PtSeTe in P2_1/m, (010) surface, 3.9 Å thick film
functional: AM05
E_vac − E_F: 4.25 eV

NaIrS2 in P-3m1, (11-20) surface, 3.6 Å film
functional: SCAN+rVV10
remark: doubtful
E_vac − E_F: 4.70 eV

Ti2VIr3 in P4/mmm, (110) surface, 8.0 Å film
functional: BEEF-vdW
E_vac − E_F: 4.53 eV

ordered W0.5Mo0.5, film with its surfaces parallel to the (111) planes, ~7 Å thick
functional: hybrid DFT (HSE06)
E_vac − E_F: 4.25 eV

Sc4Au2AgGa in R-3m, (11-20) surface, 11.9 Å thick film
functional: DFT (r2SCAN)
E_vac − E_F: 3.83 eV

Co4Pt5Ni4 in I4/m, (100) surface, 9.4 Å thick film
functional: DFT (r2SCAN)
E_vac − E_F: 4.73 eV

VHfTaO6 in P4_2nm, (100) surface, 7.1 Å thick film
functional: DFT-PBEsol
E_vac − E_F: 4.69 eV

HgSb2, (110) film, about 10 Å thick, with Bi for the outermost Sb
functional: DFT-PBEsol
E_vac − E_F: 4.08 eV

Hf2ZnIn, film with its surfaces parallel to the (110) planes, ~8 Å thick
functional: v2-sregTM
E_vac − E_F: 4.01 eV

delta-Pd2Al3, (10-10) surface, 18.2 Å thick film
functional: r2SCAN+rVV10
E_vac − E_F: 4.61 eV

Ta2NbP3, film with its surfaces parallel to the (10-10) planes, t_film ≈ 10 Å, surface ∥ parent {11-20}_hex, Mo replacing the outermost Ta
functional: hybrid DFT (HSE06)
E_vac − E_F: 4.24 eV

WCoPt2 in I4/mmm, (100) surface, 5.7 Å thick film
functional: DFT-PBEsol
E_vac − E_F: 5.25 eV

HfTe2 in R-3m, sheet, 2 layers
functional: GAM
remark: doubtful
E_vac − E_F: 4.57 eV

TiW3 in Fm-3m, (110) surface, 8.9 Å thick film
functional: hybrid DFT (HSE06)
E_vac − E_F: 4.88 eV

PdAuAl4, film with its surfaces parallel to the (101) planes, approx. thickness: 14 Å, orientation: {111} (parent cubic basis)
functional: optPBE-vdW
E_vac − E_F: 4.47 eV

FePt8 in I4/mmm, (100) surface, 8.3 Å film
functional: hybrid DFT (HSE06)
E_vac − E_F: 5.02 eV

Al in R-3m, (0001) surface, 14.0 Å thick film
functional: HISS
E_vac − E_F: 4.10 eV
expt.: Al (fcc, Fm-3m): work function 4.19 eV

TiZn in P4/mmm, (101) surface, 18.0 Å thick film
functional: DFT-PBEsol
E_vac − E_F: 4.41 eV

PtNiSi in P4/nmm, (100) surface, 12.4 Å film
functional: r2SCAN+rVV10
E_vac − E_F: 5.02 eV

ScPdCuSn in F-43m, (110) surface, 6.8 Å thick film
functional: hybrid DFT (HSE06)
E_vac − E_F: 4.17 eV

IrCo4Ni3 in P3m1, (11-20) surface, 3.8 Å thick film
functional: DFT (r2SCAN)
remark: doubtful: the cell isn't fully relaxed
E_vac − E_F: 4.43 eV

Zr4FeAg, (110) film, about 9 Å thick, with Ti for the outermost Zr
functional: DFT-PBEsol
E_vac − E_F: 3.38 eV

Nb4N5 in I4/m, (100) surface, 6.8 Å thick film
functional: DFT (r2SCAN)
E_vac − E_F: 2.90 eV

ScAuAg, film with its surfaces parallel to the (100) planes, ca. 9 Å thick, outermost silver exchanged for zinc
functional: HISS+SOC
E_vac − E_F: 3.68 eV

Ti8C2N in C2/m, (001) surface, 4.5 Å film
functional: DFT (r2SCAN)
E_vac − E_F: 4.24 eV

BaPdZnSb2 in P4/nmm, (110) surface, 9.5 Å film
functional: DFT-PBEsol
E_vac − E_F: 3.65 eV

Pd3Al in I4/mcm, (101) surface, 6.7 Å film
functional: r2SCAN-L
E_vac − E_F: 4.76 eV

IrZnGa in P-62m, (10-10) surface, 14.4 Å thick film
functional: hybrid DFT (HSE06)
E_vac − E_F: 4.57 eV

RuIn3 in Pnma, (100) surface, 10.9 Å film
functional: hybrid DFT (HSE06)
E_vac − E_F: 4.20 eV

Ag4Zn5Al in P4/mmm, (110) surface, 5.9 Å thick film
functional: DFT (r2SCAN)
E_vac − E_F: 4.38 eV

Mo4Cr5 in I4/mmm, (110) surface, 12.6 Å thick film
functional: HSEsol
E_vac − E_F: 4.91 eV

Ca2PtAs2 in C2/m, (110) surface, 7.9 Å film
functional: hybrid DFT (HSE06)
E_vac − E_F: 4.17 eV